Calculations on Pb2TeCl2 in R-3m with vdW-DF3-opt2 yield a bulk modulus K of 23 GPa.
Calculations on Cu2Nb2Sr in #139 with vdW-DF3-opt2 yield a calculated bandgap of 0.00 eV.
With PET-MAD-S 1.6 (machine-learned potential), we obtain for SnPtSe4 in Imma a GH of 23.50 GPa, an aggregate Young's modulus Y (VRH) of 58.94 GPa, a ν_VRH of 0.254, a polycrystalline longitudinal sound velocity of 3.247 km/s, an aggregate shear-wave velocity VS of 1.864 km/s and an elastic Debye temperature θD of 208.7 K.
With PET-MAD-S 1.6 (machine-learned potential), we obtain for InAlY2O6 in #8 (-3% biaxial strain in the (100) plane) a cell volume per atom of 12.4 Å3/atom.
Calculations on Ru2LaSi2N in #139 (+3% uniaxial strain along [110]) with r2SCAN-L yield a cell volume per atom of 16.3 Å3/atom.
With PET-MAD-S 1.6 (machine-learned potential), we obtain for NbLaS4 in #13 a cell volume per atom of 23.6 Å3/atom.
Calculations on PtZrGe in #186 with LDA yield an E_form of -1.02 eV/atom.
With r²SCAN, we obtain for GaSc5N6 in #10 a bulk modulus K of 213 GPa.
With HSE06, we obtain for Ag5Cu in P4/mmm (remark: doubtful: it includes the strain energy of another functional's geometry) an E_form of 0.03 eV/atom.
With HSE12s, we obtain for body-centered cubic molybdenum (-3% uniaxial strain along [001]) an electronic DOS in a window of about ±0.2 eV centered on the Fermi energy of 0.456 states/eV per atom and an average Fermi velocity of 9.608 10⁵ m/s.
With r²SCAN, we obtain for LiRbCl2 in #129 (+0.8% uniaxial strain along [001]) a cell volume per atom of 26.2 Å3/atom.
Calculations on CuCdPt2 in #99 (on the lattice of Pt2AuCu) with r²SCAN (remark: doubtful) yield an electrical resistivity at 300 K of 5.4 uOhm cm.
Calculations on Sr2ScTaO6 in I4/m with PBEsol yield a unit cell dimension a of 5.636 Å, a lattice parameter c of 8.129 Å, a theoretical density of 6.393 g/cm^3 and a ⟨dNN⟩ of 2.113 Å.
Calculations on HgMg2N2 in #12 with r²SCAN yield a lowest zone-centre optic mode frequency (negative when imaginary) of 53.07 1/cm.
Calculations on FrLiHgTe2 in I-4m2 with PBEsol (remark: doubtful: two programs disagree under PBEsol) yield a frequency of the highest optical mode at Γ in the computed cell of 270.0 1/cm.
Calculations on Na3Rb3As2 in #166 with N12-SX yield an electron effective mass of 0.11 m₀.